DFT results

monoclinic IGZO (space group #10), silicon–nitrogen defect pair (Si$_{\mathrm{Ga}}$–N$_{\mathrm{O}}$), with its cations ordered, on the O site with 2 Ga + 2 Zn neighbours at a mean 2.03 Å, net spin 1 μB at charge +1 and 0 μB at charge 0 / r²SCAN + one-dimensional multiphonon theory with HSE06 coupling (remark: such values missed their lab check badly, and real capture can be far faster) / direct non-radiative multiphonon capture cross-section for electrons at 300 K, defect initially in charge state +1: 1.7e-14 cm²
solid Sn(C7H11N2)2 (C7H11N2 has SMILES CN(C)Cc1ccc[n-]1), molecular crystal, space group P21/c, 4 formula units per primitive cell / rev-vdW-DF2 (remark: this method missed its lab check on differences between like compounds; melting and decomposition are ignored; this method overstates metal-organics' vapor pressures, on average over tenfold; this functional's sublimation energies depend on the pseudopotentials) / decimal logarithm of the saturated vapour pressure in Pa at 25 °C: -5.2 / decimal logarithm of the saturated vapour pressure in Pa at 125 °C: 0.2 / decimal logarithm of the saturated vapour pressure in Pa at 175 °C: 2.0 / decimal logarithm of the saturated vapour pressure in Pa at 225 °C: 3.4 / sublimation temperature at 1 Torr vapor pressure: 453 K
H adlayer on the Ir(100) surface, 1.19 nm² cell / r²SCAN+rVV10//rev-vdW-DF2 / E$_{f}$ per adsorbate at 15.9 nm⁻² (average, referenced to H$_{2}$(g)): -0.78 eV / E$_{f}$ per adsorbate at 21.0 nm⁻² (average, referenced to H$_{2}$(g)): -0.70 eV / E$_{f}$ per adsorbate at 23.5 nm⁻² (average, referenced to H$_{2}$(g)): -0.65 eV
a-InZnO (In:Zn = 2:1), O atom (bonded to 4 Zn at 1.91 to 1.99 Å), defect-free, quenched sample 4 / DFT (r2SCAN) (remark: such values missed their lab check; a learned potential made the glass) / ¹⁷O quadrupolar coupling constant C_Q: -1.09 MHz / electric field gradient asymmetry parameter: 0.57
ZnS (space group F-43m), interstitial Ag at the perfect screw dislocation, Burgers vector 1/2⟨110⟩, line along ⟨110⟩, core structure: shuffle set, in the middle of a six-membered ring, one defect per 15.2 Å of line / DFT (r2SCAN) (remark: not checked against measurements) / core-site defect level (+1/0) above bulk E$_{v}$: 2.04 eV / core-site defect level (0/-1) above bulk E$_{v}$: 2.17 eV / charge transition level ε(+1/-1) in the bulk, relative to the VBM: 2.66 eV
reaction [Zr(OH)$_{4}$(H$_{2}$O)$_{2}$] + C$_{6}$H$_{5}$NO$_{2}$ ⇌ [Zr(C$_{6}$H$_{4}$NO$_{2}$)(OH)$_{3}$(H$_{2}$O)] + 2 H$_{2}$O in aqueous solution, ligand, in any protonation state: picolinate / PBE0-D3(BJ)/SMD//B3LYP-D4 with no outer waters (remark: not checked against measurements, and ωB97M-V/SMD's mean absolute error on binding constants is 9.3 log units) / common logarithm of the reaction equilibrium constant at 25 °C: 9.6
monoclinic zirconia (space group #14), vacancy–magnesium defect pair (V$_{\mathrm{O}}$–Mg$_{\mathrm{Zr}}$), charge -1, spin 1/2, on the O site with 3 Zr at a mean 2.09 Å, about C1 symmetry, nucleus: Zr with 6 O at 2.04 to 2.26 Å, with the most spin / r²SCAN on HSE06 geometries / integrated spin magnetization in the atom's Voronoi volume: 0.360 electrons
bare NiSi (010) substrate (Pnma axes, b < a, c), I atom (bonded to Hf, and to Ni and Si of the surface) of intact adsorbed HfI4, coverage 0.89 per nm² / RPBE ΔSCF on r²SCAN+rVV10 geometries (remark: not checked against measurements; the thin slab distorts; the surface is metastable, as it has a lower form; partly dissociated, with a bond stretched by over 18%; at best metastable, as a reacted form is lower) / BE(I 3d5/2) + Φ(adsorbate-free surface) − BE(I 3d5/2, I bonded to Hf in HfI$_{4}$ gas): -2.35 eV